Simulation summary

[r2SCAN] hexagonal V2AlC in P63/mmc, MAX-phase structure, in tension along [2-1-10], other stresses relaxed (remark: run without spin, though a magnetic state lies lower at the highest stress): volume change (at 1% tensile strain) = 0.6 %, volume change (at 2.5% tensile strain) = 1.4 %, volume change (at 5% tensile strain) = 2.7 %, volume change (at 7.5% tensile strain) = 4.0 %, volume change (at 10% tensile strain) = 5.3 %, volume change (at 12.5% tensile strain) = 6.5 %
[r2SCAN] cubic W in Pm-3n, A15 structure, in shear on (001) along [110], other stresses relaxed (remark: the structure may change to another form before the highest stress; past the first instability in r2SCAN): volume change (at 45.5% shear strain) = 5.0 %
[r2SCAN] hexagonal SiC in P63mc, 6H polytype, in tension along [10-10], other stresses relaxed: volume change (at 1% tensile strain) = 0.7 %, volume change (at 2.5% tensile strain) = 1.9 %, volume change (at 5% tensile strain) = 3.8 %, volume change (at 7.5% tensile strain) = 5.8 %, volume change (at 10% tensile strain) = 7.8 %, volume change (at 12.5% tensile strain) = 10.0 %
[PBEsol] hexagonal Co in P63/mmc, in tension along [0001], other stresses relaxed (remark: past the first instability in PBEsol): volume change (at 12.5% tensile strain) = 8.3 %, volume change (at 15% tensile strain) = 10.1 %, volume change (at 17.5% tensile strain) = 11.9 %, volume change (at 20% tensile strain) = 13.7 %, volume change (at 22.5% tensile strain) = 15.5 %, volume change (at 25% tensile strain) = 17.4 %
[r2SCAN] cubic CoSi2 in Fm-3m, fluorite-type structure, in shear on (111) along [11-2], other stresses relaxed: volume change (at 1.4% shear strain) = 0.0 %, volume change (at 3.5% shear strain) = 0.0 %, volume change (at 7% shear strain) = 0.2 %, volume change (at 10.5% shear strain) = 0.4 %, volume change (at 14% shear strain) = 0.8 %, volume change (at 17.5% shear strain) = 1.2 %
[r2SCAN] Ru in P63/mmc, periodically ordered alloy containing 1 Si_Ru per 16 Ru lattice sites, neutral Ru15Si cell of symmetry P-6m2, in tension along [0001], other stresses relaxed (remark: run without spin, though a magnetic state lies lower at the highest stress): volume change (at 1% tensile strain) = 0.5 %, volume change (at 2.5% tensile strain) = 1.3 %, volume change (at 5% tensile strain) = 2.7 %, volume change (at 7.5% tensile strain) = 4.2 %, volume change (at 8.8% tensile strain) = 4.9 %, volume change (at 10% tensile strain) = 5.7 %
[r²SCAN+rVV10] WSe2 in P63/mmc, 2H polytype, in shear on (10-10) along [-12-10], other stresses relaxed: volume change (at 1.4% shear strain) = 0.0 %, volume change (at 3.5% shear strain) = 0.1 %, volume change (at 7% shear strain) = 0.3 %, volume change (at 10.5% shear strain) = 0.6 %, volume change (at 14% shear strain) = 0.9 %, volume change (at 17.5% shear strain) = 1.3 %
[r²SCAN+rVV10] HfS2 in P-3m1, 1T polytype, in shear on (0001) along [2-1-10], other stresses relaxed (remark: the indices depend on the axes' setting, which may be turned 180° about c from the usual one): volume change (at 9.5% shear strain) = 1.4 %, volume change (at 10.5% shear strain) = 1.7 %, volume change (at 14% shear strain) = 2.4 %